Crystal & System & Functional & Remark & C_Q (e²qQ/h) of ²H [MHz] & Quadrupolar asymmetry parameter η$_Q$ \\
\hline
amorphous oxide with a metal composition of In:Ga:Zn = 1:4:1 & H atom (neighbours Ga at 1.53 Å (which has 3 O); nearest O at 2.72 and 2.82 Å) at an O vacancy holding one H (charge -1; as H on metal; the missing O was bonded to 3 Ga; nearest metals Ga at 1.7 Å, Ga at 1.7 Å, Ga at 1.7 Å, Ga at 3.5 Å and Ga at 3.7 Å) & HSE06 on r2SCAN geometries & such values missed their lab check, which had only other elements; a learned potential made the glass; metals trap two of the electrons, and in HSE06 such forms are almost never as stable as charge +1 & 0.084 & 0.02 \\
amorphous InGaO_x (In/Ga = 1/5) & H atom (neighbours In at 1.72 Å (which has 5 O); nearest O at 2.34 and 2.51 Å) at interstitial H (charge -1; as H on metal; nearest metals In at 1.7 Å, Ga at 2.3 Å, Ga at 2.7 Å, Ga at 2.9 Å and Ga at 3.0 Å) & LAK on r2SCAN geometries & such values missed their lab check, which had only other elements; a learned potential made the glass; usually not the lowest form at this charge; includes a lasting rearrangement of the glass & 0.072 & 0.08 \\
amorphous InGaO_x (In/Ga = 1/2) & H atom (neighbours Ga at 1.55 Å (which has 4 O); nearest O at 2.74 and 2.83 Å) at an O vacancy holding one H (charge +1; as H on metal; the missing O was bonded to 2 In and 1 Ga; nearest metals Ga at 1.9 Å, In at 2.7 Å, Ga at 3.0 Å, Ga at 3.2 Å and In at 3.2 Å) & LAK on r2SCAN geometries & such values missed their lab check, which had only other elements; a learned potential made the glass & 0.080 & 0.02 \\